At the BEEF-vdW level, As substituting for Bi in Sr2Ca2SbBiO (I4mm) (1 in 5) (remark: doubtful: it includes the strain energy of another functional's geometry) shows a ΔE_sub of -0.6 eV.
At the r2SCAN+SOC level, As_{Ta} in B1 tantalum carbide (1/27 substitution) shows a ΔE_sub of 5.1 eV.
According to PET-OMat-S (machine-learned potential), Ca_{Ba} in K2NiF4-type Ba2ZrO4 (1/10 substitution) has a ΔE_sub of 0.4 eV.
At the r2SCAN+SOC level, Zn_{Ga} (site 1 of 4) in Al1 Ga2 N1 P2 (Cm) (1/12 substitution) shows a ΔE_sub of 0.7 eV.